Computed values

With HISS, we obtain for a substitutional Pd impurity at the Zr site (Pd(Zr)) in monoclinic ZrO2 in P2_1/c, no. 14 (net spin 1 μB at charge -1 and 0 μB at charge -2, in a metastable form at charge -1) (remark: the carrier changes its orbital on the way; such barriers missed their lab check, and real ones can be far lower) an electron capture barrier from Marcus theory (initial charge state -1) of 1.32 eV.
With ωB97M-V/C-PCM//B3LYP-D4 with no outer waters, we obtain for the aqueous equilibrium [Hg(H2O)6]²⁺ + Br⁻ ⇌ [HgBr(H2O)4]⁺ + 2 H2O (remark: the same calculation in ωB97M-V/SMD missed its lab check) a log K for binding at 25 °C of 16.4.
With PBEsol on HSE06 geometries, we obtain for an O vacancy (charge 0; 0.1 Å into the amorphous GeO2 from the interface; nearest its centre are Ge at 1.4 Å, Ge at 1.5 Å and O at 2.2 Å) in a stack of GeO2 film on the Ge(001) substrate (remark: atoms' shifts narrowly missed their lab check; one small model of the interface) an initial-state Ge 2p binding energy shift due to the defect, for a single atom 1.4 Å from the defect centre of -0.02 eV, an initial-state Ge 2p binding energy shift due to the defect, for a single atom 1.5 Å from the defect centre of 0.12 eV, an initial-state O 1s binding energy shift due to the defect, for a single atom 2.2 Å from the defect centre of -0.13 eV, an initial-state O 1s binding energy shift due to the defect, for a single atom 2.3 Å from the defect centre of -0.01 eV, an initial-state O 1s binding energy shift due to the defect, for a single atom 2.7 Å from the defect centre of 0.01 eV and an initial-state O 1s binding energy shift due to the defect, for a single atom 3.0 Å from the defect centre of -0.17 eV.
With r2SCAN on HSE06 geometries, we obtain for a substitutional Sc impurity at the Mg site paired with a vacancy on the Mg sublattice (Sc(Mg)–V(Mg)) in MgO (charge 0, spin 1/2, about Cs symmetry, nucleus: O with 6 Mg at 2.08 to 2.14 Å, 2.94 Å from the atom with the most spin, mean of 2 alike) (remark: HSE06, which gave the structure, may spread the hole too far; in a test radical the isotropic part was over 25% off the all-electron value) a ¹⁷O isotropic hyperfine coupling constant of -3.71 MHz and an electron–nuclear dipolar coupling constant T for ¹⁷O (A∥ = A_iso + 2T) of -5.76 MHz.
Calculations on the reaction Al(EtCp)(CH3)2* → Al(CH3)2* + (EtCp)* on Al/Ru-terminated RuAl(110) with harmonic transition-state theory on r2SCAN+rVV10//rev-vdW-DF2 (remark: the same calculation in rev-vdW-DF2 missed its lab check on barriers; an adsorbate's ring lies on the surface, and has nearly left its metal; the slab's lower magnetic state isn't used; further bonds break past the saddle) yield a log₁₀ of the forward rate constant kf (s⁻¹) at 200 °C of 11.7, a log₁₀ of the forward rate constant kf (s⁻¹) at 300 °C of 12.1 and a log₁₀ of the forward rate constant kf (s⁻¹) at 400 °C of 12.4.
With r2SCAN+rVV10, we obtain for polar orthorhombic (Pca21) HfO2 with Y on 6.25% of the cation sites and Ta on 6.25% of the cation sites ((001) film at +2% biaxial strain, one quasi-random Hf28Y2Ta2O64 cell, lowest unconstrained path found for polarization reversal in 32 formula units) (remark: not checked against measurements; the path passes a structure below both polar states; its saddle is one of uniform reversal) a polarisation switching barrier of 12.1 meV per formula unit.
Calculations on the first intermediate in the aqueous cleavage of the Si-Si bond of Si(OH)2-Si on an edge of a ten-atom cage cut from silicon and capped with H, as on a (100) face (a cluster model of silicon) by OH⁻ with N(CH3)4⁺ (3 further explicit waters, etchant at 1 mol/L, its parts already together, associative path; at this point: adduct) with ωB97M-V/SMD//B3LYP-D4 yield a Wiberg bond order between the central Si and the leaving Si of 0.70, a central Si atomic charge (IAO) of 1.26 e and an IAO-derived partial atomic charge on the Si being displaced of -0.12 e.
With r2SCAN+rVV10//rev-vdW-DF2, we obtain for the reaction AlH(CH3)2* → Al(CH3)2* + H* on Al-terminated γ-TiAl(110) precovered with 4.4 N(CH3)2 per nm² (1.37 nm² cell) (remark: this method puts whole depositions too far uphill; the layer rearranges into a higher form than its reference, and a lower one may exist; an adsorbed state may be short-lived; the slab's lower magnetic state isn't used) a reaction energy at infinite separation of the adsorbed species of -1.06 eV.
Calculations on neutral Si–O bond hydrolysis in SiF3–OSi(OH)3 (SiO2 cluster model) in water (4 further explicit waters, in pure water, associative path) with r2SCAN-D4/SMD//B3LYP-D4 (remark: this method missed its lab check; the vibrations don't confirm a saddle) yield a G_rel of the 1st TS (forming Si–O bond, 25 °C, zero at separated reactants) of 16.9 kJ mol⁻¹.
With RPBE//rev-vdW-DF2, we obtain for the decomposition of chemisorbed or physisorbed CH3CCH to surface-bound CH2CCH and H on Hf/N-terminated HfN(100) (remark: not checked against measurements) a reaction energy at infinite separation of the adsorbed species of -0.09 eV.
With r²SCAN, we obtain for an extra O atom in amorphous Zr41Si11N48 (in one cell, at the most stable site, with nearby atoms Si 1.71, Zr 2.16, Zr 2.17 Å away, without zero-point energy) (remark: not checked against measurements; the glass itself settled at a site, which makes this unsure; a site's energy may be too low, if the glass itself settled; a most stable site has a host atom moved to another place, and a lower one may have been missed; a learned potential made the glass) an E_sol (most stable site, per atom, vs. triplet O2 gas) of -5.48 eV.
Calculations on interstitial F in the subsurface of Al-terminated Al3Ti(110) (the most weakly bound atom of an adsorbed layer of 5.7 F atoms/nm² (4 per cell), with the others left on the surface, most stable site 2.15 to 5 Å deep) with BEEF-vdW on rescaled rev-vdW-DF2 geometries (remark: the same calculation in rev-vdW-DF2 missed its lab check on pure metals) yield a ΔE relative to on-surface F of 2.55 eV.
Calculations on a substitutional B impurity at the Si site paired with a substitutional Mg impurity at the Si site (B(Si)–Mg(Si)) in 4H-SiC (4H polytype, charge -2, spin 1/2, on the quasi-cubic site of Si and the quasi-cubic site of Si, about C1 symmetry, nucleus: C with 1 B at 1.78 Å and 3 Si at 1.88 to 1.90 Å, 2.63 Å from the atom with the most spin) with PBEsol on HSE06 geometries yield an A_iso(¹³C) of 45.2 MHz, a ¹³C anisotropic hyperfine parameter b (A∥ = a + 2b) of 8.56 MHz and a N↑ − N↓ in the atom's Voronoi cell of 0.086 electrons.
Calculations on the intermediate in the aqueous cleavage of the Si-O bond of Si(C6H5)(OH)2-OSiH3 (a cluster model of a low-k film or a silane's monolayer) by acid hydrolysis with H3O⁺ (3 further explicit waters, etchant at 1 mol/L, associative path; at this point: adduct) with B3LYP-D4/C-PCM yield an interatomic distance r(Si-O) for the bond to the departing group of 1.869 angstrom.
Calculations on the gas-phase protolysis NiCp2 + CH3CH2OH → Ni(CH3CH2O)Cp + CpH with r2SCAN-D4//ωB97X-D3(BJ) (remark: the same calculation in ωB97M-V missed its lab check on transition metals' reaction enthalpies) yield an enthalpy of reaction at 298 K of 91.9 kJ mol⁻¹.
With r2SCAN+rVV10, we obtain for Pca2₁ HfO2 with 6.25% Gd on cation sites, compensated by vacancies on 1.56% of O sites (clamped to the polar phase's (001) plane at 0% biaxial strain, in its own lowest orientation, one quasi-random Hf30Gd2O63 cell) (remark: not checked against measurements) a shortest axis of the pseudocubic unit cell of 5.036 angstrom, a middle pseudocubic lattice parameter of 5.077 angstrom and a longest cell edge in the pseudocubic setting of 5.251 angstrom.